| Formula | Space group | Theory | Plasma frequency [eV] | Rms Fermi velocity [×10⁵ m/s] | Resistivity times mean free path [×10⁻¹⁶ Ω m²] | Lowest plasma frequency [eV] | Highest plasma frequency [eV] | Resistivity times mean free path along best axis [×10⁻¹⁶ Ω m²] |
|---|---|---|---|---|---|---|---|---|
| La₂Rh₃Sn | R-3m, rhombohedral | r²SCAN | 4.24 | 5.35 | 15.0 | 3.83 | 4.96 | 11.7 |